| crystal | case | theory | remark | result |
|---|---|---|---|---|
| fluorinated (-111) surface of monoclinic HfO<sub>2</sub> with 18.3 fluorine atoms per square nanometer | one impact of a neutral 25 eV Kr atom, polar angle 0°, aim 0.1 Å from highest Hf, trajectory clearing F at 1.8 Å above the top by 0.54 Å and Hf at the top by 0.10 Å, T<sub>slab</sub> = 0 K | r2SCAN molecular dynamics | one trajectory, not a mean | kinetic energy of the atoms that stay (at the run's end, after 297 fs) 7.96 eV; gain in potential energy (at the run's end, after 297 fs) 8.87 eV; energy carried off by the damping that stands for the surrounding solid (at the run's end, after 297 fs) 6.30 eV |
| one-layer-thick 2D WS<sub>2</sub> | one impact of a neutral 25 eV Ar atom, incident along the normal, aimed at a point 0.1 Å from the highest W atom, on a line that passes 1.77 Å from S at the top and 1.80 Å from S at the top, slab at 0 K | r2SCAN molecular dynamics | one trajectory, not a mean | kinetic energy of the atoms that stay (at the run's end, after 703 fs) 8.21 eV; gain in potential energy (at the run's end, after 703 fs) 7.27 eV; energy carried off by the damping that stands for the surrounding solid (at the run's end, after 703 fs) 2.72 eV |
| Si(100)-(2×1), with one Cl on each dimer atom, after 3.4 exchanges per nm² of Cl for F | one impact of a neutral 25 eV Ar atom, incident along the normal, on a line that passes 1.55 Å from F 1.5 Å above the top and 1.89 Å from Si at the top, slab at 0 K | r2SCAN molecular dynamics | one trajectory, not a mean | kinetic energy of the atoms that stay (at the run's end, after 551 fs) 7.59 eV; gain in potential energy (at the run's end, after 551 fs) 6.90 eV; energy carried off by the damping that stands for the surrounding solid (at the run's end, after 551 fs) 9.40 eV |